First-principles data

rev-vdW-DF2//r²SCAN+rVV10 predicts that the reaction AlCH3(g) + NH2* → NH(AlH(CH3))* (insertion in a surface bond) at a surface In atom on H-precovered InN(0001), reaction site excepted (fractional H surface coverage 0.75, In-H at a neighbouring site, slab supercell with 1.30 nm² surface area per side) (remark: not checked against measurements; the surface rearranged as it relaxed) has a ΔE_rxn from the separated reactants to the product of -2.66 eV.